Calculated properties

| formula | space group | case | functional | remark | result |
|---|---|---|---|---|---|
| Ag5BiF8 | C2/m | - | r2SCAN | without LO-TO splitting | top zone-centre optical mode 405 cm^-1 |
| BiSAt | P21/m | [100] axis strained by +4.5%, remaining dimensions unchanged | r2SCAN+D3(BJ) | - | ⟨d_NN⟩ 2.880 Å; shortest At–neighbor distance in the first coordination shell 3.315 Å; longest At–X distance (X = first-shell neighbor) 3.438 Å |